DFT results

DFT-LDA run on MoS2, nanosheet finished: electron affinity = 4.16 eV
DFT (PBE) run on Zr2Se3S, sheet, -1.5% biaxial strain in its plane finished: electron affinity = 5.26 eV